Calculated properties

According to PBE0-D3(BJ)//ωB97X-D3(BJ), the Co(CF₃)(CO)₂⁻ + CO channel of dissociative attachment to Co(CF₃)(CO)₃ in the gas phase (remark: not checked against measurements; the double hybrid and the other functionals disagree; a ground state's spin is unsure) has a thermochemical reaction threshold ΔE(0 K) of -0.88 eV.
According to harmonic transition-state theory on RPBE//rev-vdW-DF2, the reaction Rh(acac)* + O* → Rh* + CH₃C(O)₂CHC(CH₃)O* on Rh(100) (acac: acetylacetonate) has a log10 of the forward rate constant in site⁻¹ s⁻¹ at 200 °C and unit coverages of -3.1, a log10 of the forward rate constant in site⁻¹ s⁻¹ at 300 °C and unit coverages of -0.4, a log10 of the forward rate constant in site⁻¹ s⁻¹ at 400 °C and unit coverages of 1.5 and a log10 of the reverse reaction rate per site in s⁻¹ at unit coverages and 300 °C of 5.9.
At the rev-vdW-DF2 level, the surface reaction CH₃* + O* ⟶ CH₂* + OH* on the Ir(100) slab (remark: not checked against measurements) shows a ΔrE for separately adsorbed species of -0.43 eV.
According to B3LYP-D4/C-PCM, the aqueous cleavage of the Si-N bond of Si(SiH3)3-NHSiH3 (a cluster model of silicon-rich nitride) by HF with H3O⁺ (associative route in 1 M pre-associated etchant with 3 extra explicit solvent waters) (remark: this method missed its lab check; ωB97M-V's Si-N barriers are far below those from measured etch rates) has a Gibbs free energy increase at 25 °C between the two points that define the ωB97M-V barrier of 27.1 kJ mol⁻¹.
At the CCSD(T) with measured sublimation enthalpies level, the reaction WO2Cl2(g) + CH3OH(g) → W(s) + CO2(g) + 2 HCl(g) + H2O(g) shows a heat of reaction at 298 K (ΔH) of 1.01 eV.
At the r2SCAN+rVV10 level, one Au atom on a free-standing trigonal-prismatic (1H) MoSe₂ monolayer with two adjacent Se top-bottom pairs missing (remark: this method missed its lab check) shows an energy of the transition state for crossing the sheet, with the free atom as zero of -2.44 eV, a transition-state energy of through-layer migration, bulk gold as reference of 1.37 eV and a ΔETS for passing through the sheet (ref. adatom on pristine sheet) of -1.41 eV.
According to HSE06, the Zn_Al-Ge_Al complex in AlN (aluminum nitride) (charge -1, spin 1/2, about C1 symmetry, nucleus: Al with 4 N at 1.89 to 1.90 Å, 5.22 Å from the atom with the most spin) (remark: this charge is never the stable one) has a ²⁷Al quadrupolar coupling constant of 2.01 MHz, an asymmetry parameter η of 0.21, a Voronoi atomic spin population ρ of 0.004 electrons, a PAW-sphere s spin population of the atom of 0.001 electrons and a local p-channel spin population (PAW-sphere projection) of 0.001 electrons.
At the HSE06 on r2SCAN+rVV10 geometries level, Pca2₁ HfO₂ with Mg on 3.12% and Nb on 6.25% of the cation sites (relaxed lattice parameters and positions (zero stress), one Hf₂₉Nb₂MgO₆₄ SQS, no configurational averaging) (remark: not checked against measurements) shows a calculated electronic band gap (counting any defect levels) of 4.60 eV.
At the rev-vdW-DF2 level, the reaction Ru(dmpd)2* → Ru(CH3C(CH)CHC(CH2)CH3)(dmpd)* + H* on Ru(0001) precovered with 7.5 O per nm² (1.59 nm² cell, dmpd: 2,4-dimethylpentadienyl) (remark: this method missed its lab check on clean surfaces' barriers) shows a barrier height from the adsorbed reactant to the transition state of 0.33 eV and a transition-state destabilisation relative to the clean surface, both energies referenced to the gas (positive = less stable) of 0.44 eV.
At the r2SCAN ΔSCF on r2SCAN+rVV10 geometries level, a Cl atom (bonded to Nb, and to Hf of the surface; Cl-Nb 2.58 Å, Cl-surface Hf 2.81 Å) of intact adsorbed NbCl5 on (-111)-oriented monoclinic HfO₂ after surface hydroxylation (2.3 × 10¹⁴ terminal and 2.3 × 10¹⁴ bridging OH groups/cm²) (at a coverage of 0.76/nm²) (remark: its lab check passed, but had no case like this; a bond of the surface opens) shows a Cl 2p3/2 core-level binding energy (CLBE, from the surface's pre-adsorption vacuum level, aligned to one measured peak) of 203.68 eV.
According to HSE06, vanadium (V, which isn't a vacancy) on Zr's site in monoclinic ZrO2 (space group P21/c) (charge -2, spin 3/2, about C1 symmetry, nucleus: O with 2 Zr at 1.99 to 2.08 Å and 1 V at 2.17 Å, 2.17 Å from the atom with the most spin) has a ¹⁷O principal hyperfine coupling constant (smallest in magnitude) of 2.57 MHz, a ¹⁷O A-tensor eigenvalue of intermediate magnitude of 2.92 MHz, a ¹⁷O principal hyperfine coupling constant (largest in magnitude) of 3.12 MHz and a core-polarisation term of the isotropic ¹⁷O HFCC of -0.15 MHz.
According to r2SCAN, Oᵢ in ordered Hf₀.₅Zr₀.₅O₂ (space group Pc) (net magnetization 0 μB (q = +2), 1 μB (q = +1), metastable geometry for q = +2) (remark: one charge is never the lowest (negative U); one vibration describes it poorly; one charge would lose its carrier to a band; from an extrapolated curve; such values missed their lab check) has a Huang–Rhys S of the final charge state +2 after a vertical transition at the geometry of charge state +1 of 20.
According to r2SCAN on HSE06 geometries, the Na_Mg-Ga_Mg complex in MgO (magnesia) (charge -1, spin 1/2, about C2v symmetry, nucleus: Mg with 6 O at 2.07 to 2.14 Å, 4.15 Å from the atom with the most spin, mean of 2 alike) (remark: this charge is never the stable one) has an e²qQ/h for ²⁵Mg of -1.55 MHz and a Voronoi atomic spin population ρ of 0.009 electrons.
According to r2SCAN on PBEsol geometries, oxygen atoms inserted at random interstitial positions in CoAl (cobalt aluminide) (space group Pm-3m) (c = 2.8/100 per lattice site, FM starting guess) (remark: some moments ended antiparallel, which may not be the lowest order; the interstitials may not be on their most stable site; this functional tends to overestimate metals' moments) has an average local moment magnitude of 0.17 μB and a maximum absolute atomic magnetic moment of 0.88 μB.
According to PBEsol, zinc blende AlN with As on 2.08% of the anion sites (stress-free, Al48N47As cell) (remark: not checked against measurements) has a unit-cell parameter a of 4.402 Å.
At the optB86b-vdW on r2SCAN geometries level, Cd impurity in Mo (molybdenum) (space group Im-3m) (remark: the same calculation in r2SCAN missed its lab check on differences between solutes) shows an equilibrium vacancy-mechanism diffusion activation energy Q, measured from its lowest-energy site of 3.74 eV.
At the ωB97X-D3(BJ) level, the protonolysis reaction Al(C₂H₅)₃(g) + HBr(g) → Al(C₂H₅)₂Br(g) + C₂H₆(g) shows an interatomic distance R(Al-Br) of the newly created bond in the first product of 2.27 Å, a Mayer bond order (MBO) of the newly formed Al–Br bond in the first product of 1.12, a Hirshfeld charge of Al in the first product of 0.54 e, a H-C distance (new bond, second product) of 1.10 Å and a MBO(H–C) for the new bond in the second product of 0.98.
According to LAK with a full core hole on r2SCAN geometries, an O atom (neighbours Ga at 1.87 Å (which has 4 O), Ga at 1.94 Å (4 O), Zn at 2.02 Å (4 O), In at 2.28 Å (6 O)) in a-InGaZnO (In:Ga:Zn = 1:3:6) (pristine structure from quench run 6, 1 eV line broadening, absolute energy scale set by the measured peak of ZnO) (remark: such values missed their lab check; a learned potential made the glass) has an oxygen K-edge XAS onset (0.25 Mb cross-section threshold) of 532.80 eV, an O K-edge XAS intensity-weighted average energy (IWAE, 528–548 eV) of 538.75 eV, an E_peak (O K-edge XAS, peak 1 of 2) of 534.4 eV and a position of the 2nd of 2 oxygen K-edge absorption peaks of 538.0 eV.
According to r2SCAN on r2SCAN+rVV10 geometries, one HF molecule in normal-density amorphous SiO₂ generated by bond switching (at one cell's bottleneck, in a ring of 8 Si and 8 O atoms, centred 2.02 Å from the nearest atom of the undisturbed glass, closest contact H to O 1.50 Å) (remark: not checked against measurements; the glass is a bond-switching model) has an ETS − E_gas for permeation (TS: highest point of the easiest path through the glass, gas: free-gas reference state) of 0.35 eV and an ETS − E_min for diffusion (TS: highest point of the easiest path through the glass, min: lowest-energy site) of 0.79 eV.
At the ωB97M-V/C-PCM//B3LYP-D4 level, the oxidation reaction between aqueous ethaneperoxoic acid and the germanium-silicon bond of Ge(OSiH₃)₃-SiH₃ (cluster representation of SiGe with its native oxide on top) (1 M etchant, +3 explicit H2O, multi-step oxidation) (remark: this method missed its lab check; ωB97M-V's barriers for Ge and SiGe are far above those from measured etch rates) shows a log10(k_Eyring/s⁻¹) per bond at 25 °C with 1 mol/L etchant of 1.9.
According to r2SCAN + transition-state theory, H interstitial in amorphous In-Hf-O (In:Hf = 5:1) (N = 155 atoms, sample 6) (remark: a learned potential made the glass; the activation energy is too high, to judge by measurements on In-Ga-Zn oxides) has an Ea of defect diffusion in charge state +1, 100–400 °C of 1.57 eV and a log10 D0 (cm²/s), q = +1, 100–400 °C of 0.2.
At the HSE06 on r2SCAN geometries level, a Zn atom (bonded to 4 O; 3.45 Å from the defect) at an O vacancy (charge 0; the missing O was bonded to 1 In, 1 Ga and 2 Zn; nearest metals Ga at 1.5 Å, Zn at 1.7 Å, Zn at 2.1 Å, In at 2.4 Å and Zn at 3.4 Å) in a-InGaZnO (In:Ga:Zn = 4:2:3) (remark: such values missed their lab check; a learned potential made the glass) shows a ⁶⁷Zn quadrupole coupling C_Q (eQV_zz/h) of 7.2 MHz.
According to r2SCAN+rVV10, the reaction In-O + HCl → In-Cl + H-O of one molecule with one In-O bond in vitreous In₂O₃ (one representative scissile bond (2.24 Å), attacked In centre bound to 6 O, leaving-group O bound to 4 In at 90°, 110° and 167° to the scissile bond) (remark: this method missed its lab check on reaction energies; a learned potential made the glass; other bonds change too; the search is unsure in glasses with a metal; the molecule falls apart with no barrier; includes a lasting rearrangement of the glass) has a Gibbs free energy of reaction at 25 °C with each gas at 1 bar of 1.96 eV, a Gibbs free energy of reaction at 400 °C with each gas at 1 bar of 2.60 eV and a Gibbs free energy of reaction at 900 °C with each gas at 1 bar of 3.42 eV.
At the rev-vdW-DF2 level, PFO adsorbed on Pt(111) (remark: this method missed its lab check) shows a formation energy (gas-phase reference states: H₂O, PH₃, HF, H₂) of -2.36 eV.